| Crystal | System | Theory | Remark | E(+1/0) − E$_V$ in terms of the 4H-SiC valence band edge [eV] | E(0/-1) − E$_V$ in terms of the 4H-SiC valence band edge [eV] |
|---|---|---|---|---|---|
| interstitial H near the interface of SiO2 on the polar faces of 4H-SiC | 0.6 Å into the amorphous SiO2 from interface 1, the Si face, (0001), of 4H-SiC against SiO2, bonded to 1 Si at charge +1, bonded to 1 Si at charge -1 | TASK | one site in one model; the same calculation in HSE06 missed its lab check | 0.89 | 2.01 |